First-principles data

According to vdW-DF2, Be2Si (space group #225) has a lowest optical phonon frequency at Γ (imaginary shown as negative) of 318.5 cm^-1.